Computed values

At the PBE+D3(BJ) level, In2Ga2SSe3 (P3m1) shows an E_form of -0.5 eV atom⁻¹.
According to DFT-PBE, TiMoN2 (P3m1) (-3% biaxial (0001) strain at constant perpendicular cell length) has a mean distance to the closest neighbouring atom of 2.109 Å, a shortest Ti–X distance (X in the first shell) of 2.088 Å and a longest Ti–X distance (X = first-shell neighbor) of 2.138 Å.
At the DFT-PBEsol level, a free-standing 2D crystal of GeBi2Te4 (remark: doubtful) shows an EA of 4.4 eV.
At the rev-vdW-DF2 level, C (carbon) (R-3m) (-2% (0001) biaxial strain) shows a unit-cell parameter a of 2.419 Å, a lattice constant c of 20.18 Å, a calculated density of 2.341 g/cc, a mean distance to the closest neighbouring atom of 1.397 Å, a shortest C–X distance (X in the first shell) of 1.397 Å and a longest C–X distance (X = first-shell neighbor) of 1.397 Å. Experiment gives unstrained C (phase not stated) a density of 3.5 g/cm³ (293 K, higher of two allotrope values).
According to WC, FePtPdNi (Pmm2) has a calculated band-gap energy of 0.0 eV.
According to PET-OMat-S (machine-learned potential), TiTaNb2Ru8 (R3m) has a lowest zone-center optical phonon frequency (negative if imaginary) of -75.81 cm⁻¹.
According to DFT (LDA), NbRu2IrO8 (Cmm2) (+2% [001] uniaxial strain) has a longest Ru–X distance (X = first-shell neighbor) of 2.046 Å and a ⟨ε⊥⟩ of -0.803 %.
According to DFT-PBEsol, Sr2ZrHfO6 (Pmm2) (at the lattice parameters of Sr2ZrTiO6) has a mean distance to the closest neighbouring atom of 2.118 Å and an average of the 5 shortest interatomic distances from the Hf site of 2.000 Å.
According to RPBE, LiBiO3 (lithium bismuthate) (R-3c) has a calculated band-gap energy of 0.6 eV. Experiment gives LiBiO3 (Pccn) an optical gap of 1.8 eV (diffuse reflectance).
According to hybrid DFT (HSE06), WS2 (P63/mmc) (at 1 GPa) has a calculated smallest valence-to-conduction band gap at the same k-point of 2.369 eV. In the lab, WS2 (P63/mmc) at ambient pressure shows a smallest direct gap of 2.0 eV (300 K, A exciton transition energy, exciton binding not added).
According to DFT (LDA), Pb2ZrHfO6 (R3m) (+1.6% [0001] uniaxial strain) has a me* of 0.33 mₑ.
At the PBE+D3(BJ) level, W2Mo2S7Se (P3m1) (-0.5% (0001) biaxial strain) shows an atomic volume of 17 A^3/atom.
According to DFT-PBEsol, MgCd2ZnSe4 (R3m) has an elastic Debye temperature θD of 209.1 K.
According to DFT-PBEsol, Co4AlSi (P-6m2) (remark: doubtful) has an atomic volume of 11 A^3/atom.
At the MACE-MPA-0+D3(BJ) (machine-learned potential) level, In4PAs2Sb (P3m1) shows a stiffness matrix element C44 of 17.73 GPa, a Poisson's ratio (Voigt–Reuss–Hill average) of 0.338, an empirical-model Hv of 3.041 GPa, a longitudinal sound speed in the polycrystalline material of 3.913 km/s, a polycrystalline shear wave velocity of 1.934 km/s and an elastic Debye temperature θD of 209.5 K.
At the HSE06@PBE level, Hf3ZrO8 (Amm2) (-2% [001] uniaxial strain) shows a calculated smallest valence-to-conduction band gap at the same k-point of 6.327 eV.